Computed values

We ran HSE06 + spin-orbit coupling on holes in Ta2O5 (Pbam) (remark: The holes are so heavy that they may hop rather than move in bands, which the calculation assumes) and found that its Seebeck coefficient at 300 K and a carrier concentration of 1e+18 cm⁻³ is 717 μV/K, its Seebeck coefficient at 300 K and a carrier concentration of 1e+19 cm⁻³ is 518 μV/K, its Seebeck coefficient at 300 K and a carrier concentration of 1e+20 cm⁻³ is 322 μV/K and its Seebeck coefficient at 300 K and a carrier concentration of 1e+21 cm⁻³ is 140 μV/K.